r²SCAN run on Sc3C2Sb [P6_3/mmc], neutral scandium-on-antimony antisite defect (Sc(Sb)), 36-atom host supercell, chemical potentials taken from the elemental phases finished: formation energy = 0.94 eV